Computed values

Compound & Space group & System & Functional & Remark & Result \\
\hline
m-ZrO₂ & - & V(O)–V(O), charge -1, spin 1/2, on the O site with 4 Zr at a mean 2.21 Å and the O site with 4 Zr at a mean 2.21 Å, about Ci symmetry, nucleus: Zr with 7 O at 2.03 to 2.29 Å, 3.93 Å from the atom with the most spin, mean of 2 alike & hybrid DFT (HSE06) & hardly checked against measurements for such a metal; much of the isotropic part may be the PAW potential's error; the isotropic part is numerically unsure by about 3 MHz; the orbital term is left out, and may be large; the isotropic part lacks core polarization & zirconium-91 principal hyperfine coupling (smallest in magnitude) -2.44 MHz; intermediate-magnitude principal value of the ⁹¹Zr hyperfine tensor -2.63 MHz; zirconium-91 principal hyperfine coupling (largest in magnitude) -3.06 MHz \\
adsorbed TaCl₅ on an unsupported MoS₂ monolayer & - & undissociated, 0.72 molecules/nm² & ωB97M-V//r2SCAN+rVV10 & not checked against measurements & ΔE_ads (negative means binding) -0.59 eV \\
clean (110) surface of molybdenum & - & inhibitor layer of acetone (bound by acetone → C3H5O* + ½ H2), inhibitor coverage 0.7 nm⁻² (molecules), 1.54 nm² cell & r2SCAN+rVV10 & - & covered area fraction (van der Waals spheres) 0.16; diameter of the largest gap in the layer 9.6 angstrom; mean top-atom height of the adsorbed molecules above the surface 4.1 angstrom \\
C & Fd-3m & Al on C's site, charge -1, no free-carrier scattering, 1e20 defects/cm³ & PBEsol (partly with r2SCAN force constants) + T-matrix and Boltzmann transport & the same calculation in r2SCAN missed its lab check on dopants that give free carriers & reduction in lattice thermal conductivity at room temperature 66 %; defect-induced thermal resistivity at room temperature 0.85 m K/kW \\
Si & - & Au(Si)–In(Si), net magnetization 1 μB (q = +1), 2 μB (q = 0) & hybrid DFT (HSE06) & the spin is unsure & donor level (0/+) above Ev 0.20 eV; donor level (0/+) below Ec 0.94 eV \\
a-Si₃N₄ surface bearing 4.3 NH₂ groups and 4.3 NH groups per nm² & - & reaction [C2H3O2]* + Ru(PhEt)(Et-chd) → [C2H3O2]Ru(PhEt)* + Et-chd (Ru(PhEt)(Et-chd) = (1-ethyl-1,4-cyclohexadiene)(ethylbenzene)ruthenium) at a full inhibitor layer of acetic acid (bound by AcOH + NH2* → C2H3O2* + NH3; 4.3 per nm²), A = 1.16 nm² per cell & HSE06-D3(BJ)//r2SCAN+rVV10 & not checked against measurements; from a constrained structure, not a true saddle; its edge-sharing tetrahedra may be unusually reactive; one patch of a glass that a learned potential made; the products lie above the transition state; the slab has a lower form & ETS − E(separated reactants) 1.66 eV \\
OH-terminated amorphous SiO₂ (4.1 OH nm⁻²) & - & C atom (in C7H11HfN; bonded to H, 2 C and Hf; one of 5 alike) of the adsorbed product of the step O-H* + O-Hf(C5H5)(NMe2)2* → (O)2Hf(C5H5)(NMe2)* + HNMe2 (earlier: HfCp(NMe2)3 binds at O-H and loses NMe2 as HNMe2), surface coverage 0.69 nm⁻² & r2SCAN ΔSCF on r2SCAN+rVV10 geometries & its lab check passed, but had no case like this; one small patch, and a learned potential made the glass; the surface is metastable, as it has a lower form; the product may have lower forms & C 1s core ionization energy (relative to the vacuum level of the surface with no adsorbate, calibrated using one experimental peak) 290.71 eV \\
the gas-phase reaction SnH3(CF3) → SnH2(CF3) + H & - & - & PBE0-D3(BJ) & - & Sn-H bond length to the leaving ligand in the reactant 1.701 angstrom; Wiberg-Mayer bond order to the leaving group (total) 0.95; relaxed force constant of the cleaved bond, before cleavage 227 N/m; net Bader charge on the leaving group in the reactant -0.32 e; unrelaxed electronic dissociation energy 322 kJ/mol \\